crystal	case	theory	Ce IAO atomic charge [e]	intrinsic atomic orbital charge on the citrate ligand [e]	mean net charge per inner-sphere water molecule in the intrinsic atomic orbital basis [e]	most positive IAO partial charge among the hydrogen atoms [e]
aqueous [Ce(C6H5O7)(H2O)5]⁺	dodecahedral, singlet, ligand bound by 1 alcohol O and 2 carboxyl O, protonated at carboxyl O; ligand, in any protonation state: citrate	ωB97M-V/SMD//B3LYP-D4 with no outer waters	1.42	-1.46	0.21	0.437